Simulation summary

Q: What does r2SCAN ΔSCF on r2SCAN+rVV10 geometries give for a surface Ge atom (bonded to 3 Ge, and to Mo of the adsorbate; 1.8 Å below the adsorbate-free surface's top heavy atom) beside the adsorbed product of the step MoO2Cl* → MoO2* + Cl* (earlier: MoO2Cl2 dissociates at its bond to Cl) on bare Ge(100) p(2×2) surface with tilted dimers (coverage 0.78 per nm²) (remark: its lab check passed, but had no case like this; a 3p hole stands in for the 3d one; the product may have lower forms)?
A: The Ge 3d5/2 BE (vs. E_vac of the adsorbate-free surface, one-point calibration to experiment) is 33.52 eV, the germanium 3d5/2 core-electron binding energy shift (ΔCEBE) from the same level in the substrate is -0.28 eV, the Ge 3d5/2 core-level shift excluding final-state screening, relative to the same line of the substrate is -0.27 eV and the screening component of the substrate-referenced germanium 3d5/2 binding-energy shift is -0.01 eV.